## an extra H atom in amorphous W2C, in one cell, at the highest saddle of the easiest endless path, with nearby atoms W 1.76, W 1.78, W 2.08 Å away
r²SCAN results
remark: a learned potential made the glass
imaginary vibrational frequency of H in the fixed host, lowest of three modes: 269 cm-1
median of the three hydrogen vibration frequencies in the frozen-host approximation: 1366 cm-1
highest of the three H vibrational frequencies with host atoms fixed: 1934 cm-1